DFT results

Within HSE06 on r2SCAN geometries, an O atom (bonded to 2 Ga and 1 Zn; 3.26 Å from the defect) at an O vacancy (charge 0; the missing O was bonded to 1 In and 2 Zn; nearest metals Zn at 1.9 Å, In at 1.9 Å, Zn at 2.3 Å, Ga at 2.8 Å and Ga at 3.0 Å) in glassy InGaZnO₄ (remark: such values missed their lab check; a learned potential made the glass) is found to have a quadrupole coupling C_Q of ¹⁷O of 6.41 MHz.
Within LAK on r2SCAN geometries, an O atom (bonded to 2 In and 1 Ga; 3.46 Å from the defect) at interstitial H (charge +1; as a hydroxyl; nearest metals Ga at 2.4 Å, In at 2.4 Å, Ga at 2.6 Å, Ga at 2.6 Å and In at 2.8 Å) in a-InGaO (In:Ga = 2:1) (remark: such values missed their lab check; a learned potential made the glass; includes a lasting rearrangement of the glass) is found to have a quadrupole coupling C_Q of ¹⁷O of 4.87 MHz.
Within HSE06 on r2SCAN geometries, an O atom (bonded to 4 In; 2.71 Å from the defect) at an O vacancy holding one H (charge +1; as H on metal; the missing O was bonded to 4 In; nearest metals In at 2.1 Å, In at 2.2 Å, In at 2.3 Å, In at 2.6 Å and In at 3.5 Å) in amorphous oxide with a metal composition of In:Ga:Zn = 10:1:1 (remark: such values missed their lab check; a learned potential made the glass) is found to have a quadrupole coupling C_Q of ¹⁷O of -1.37 MHz.
Within DFT-r2SCAN, an O atom (bonded to 2 In and 2 Zn; 3.16 Å from the defect) at an O vacancy holding one H (charge +1; as H on metal; the missing O was bonded to 1 In and 3 Zn; nearest metals Zn at 1.8 Å, In at 2.1 Å, Zn at 2.4 Å, Zn at 2.4 Å and In at 3.6 Å) in amorphous oxide with a metal composition of In:Ga:Zn = 5:1:6 (remark: such values missed their lab check; a learned potential made the glass) is found to have a quadrupole coupling C_Q of ¹⁷O of 2.11 MHz and a field-gradient asymmetry η of 0.28.
An O atom (bonded to 2 In, 1 Ga and 1 Zn; 3.23 Å from the defect) at interstitial H (charge -1; as a hydroxyl; nearest metals Ga at 2.5 Å, In at 2.7 Å, Ga at 2.8 Å, In at 3.0 Å and Zn at 3.1 Å) in amorphous oxide with a metal composition of In:Ga:Zn = 1:1:2 was studied in DFT-r2SCAN (remark: such values missed their lab check; a learned potential made the glass; the structure isn't a minimum in HSE06; metals trap two of the electrons, and in HSE06 such forms are almost never as stable as charge +1; includes a lasting rearrangement of the glass), where its quadrupole coupling C_Q of ¹⁷O equals 1.04 MHz and its field-gradient asymmetry η equals 0.65.
Within HSE06 on r2SCAN geometries, an O atom (bonded to 2 In and 1 Ga at 1.87 to 2.17 Å) (the higher in coupling of 2 such) in amorphous oxide with a metal composition of In:Ga:Zn = 2:1:1 (non-defective cell, melt-quench realization 7) (remark: such values missed their lab check; a learned potential made the glass) is found to have a quadrupole coupling C_Q of ¹⁷O of 5.36 MHz.
An O atom (bonded to 4 In; 2.58 Å from the defect) at an O vacancy holding one H (charge +1; as H on metal; the missing O was bonded to 2 In and 1 Ga; nearest metals In at 1.8 Å, In at 2.0 Å, Ga at 2.8 Å, In at 3.6 Å and Ga at 3.7 Å) in a-InGaO (In:Ga = 1:1) was studied in DFT-r2SCAN (remark: such values missed their lab check; a learned potential made the glass; includes a lasting rearrangement of the glass), where its quadrupole coupling C_Q of ¹⁷O equals -2.31 MHz and its field-gradient asymmetry η equals 0.45.
An O atom (bonded to 1 In and 2 Zn; 3.58 Å from the defect) at an O vacancy (charge 0; the missing O was bonded to 3 In and 1 Zn; nearest metals In at 1.9 Å, In at 2.2 Å, Zn at 2.3 Å, In at 2.3 Å and Zn at 3.2 Å) in amorphous In-Ga-Zn oxide (In:Ga:Zn = 4:2:3) was studied in HSE06 on r2SCAN geometries (remark: such values missed their lab check; a learned potential made the glass; it may ionize in a larger cell), where its quadrupole coupling C_Q of ¹⁷O equals 4.21 MHz.
An O atom (bonded to 3 In; 3.89 Å from the defect) at interstitial H (charge -1; as a hydroxyl; nearest metals Zn at 2.3 Å, In at 2.5 Å, In at 2.6 Å, In at 2.6 Å and In at 2.8 Å) in amorphous oxide with a metal composition of In:Ga:Zn = 4:1:1 was studied in DFT-r2SCAN (remark: such values missed their lab check; a learned potential made the glass; it may ionize in a larger cell; metals trap two of the electrons, and in HSE06 such forms are almost never as stable as charge +1), where its quadrupole coupling C_Q of ¹⁷O equals -1.54 MHz and its field-gradient asymmetry η equals 0.52.